Compound, Space group, Theory, Total magnetic moment per atom [μB per atom]
InMg2LiTe4, I-4, HSE06+D3, 0.0